When a Fe-on-Zn substitution (Fe_Zn) in Zn7MgSe8 in F-43m (ordered alloy, 24g site, 4 Se neighbours at a mean 2.46 Å) is calculated with r2SCAN with HSE06 band edges (remark: such peaks were too low in GaN; this method missed its lab check on levels), the PL peak position for radiative electron capture by the +1 charge state is 1.45 eV. We ran r2SCAN with HSE06 band edges on a Pb-on-In substitution (Pb_In) in Al3InAs4 in P-43m (chemically ordered alloy) (remark: such peaks were too low in GaN; this method missed its lab check on levels) and found that its emission peak energy for radiative hole capture in charge state 0 is 1.30 eV.